Simulation summary

1. amorphous SiO2 with 4.1 OH per nm², methylsilane adsorbed, 1.45 nm² cell, gas at 10 Pa: transition-state theory on r2SCAN+rVV10 (remark: not checked against measurements; one patch of a glass that a learned potential made; the slab has a lower form) base-10 logarithm of the equilibrium fractional coverage of the intact adsorbate at 250 °C, without reactions -6.9